According to RPBE//rev-vdW-DF2, the reaction MoH2Cp2* → MoH2(Cp)* + (Cp)* on Mo(110) precovered with 4.6 NH per nm² (1.75 nm² cell) (remark: the clean surface was searched harder than the layer; the clean surface's value is doubtful) has an energy of the transition state less that on the clean surface, both relative to the gas of 0.79 eV.